Formula	Space group	Method	N(E) within ~0.2 eV of EF [states/eV per atom]	Spin polarisation near the Fermi level [%]	Maximum site-projected spin moment [Bohr magnetons]
UPdGe (uranium palladium germanide)	#189	r2SCAN	0.949	71.49	2.471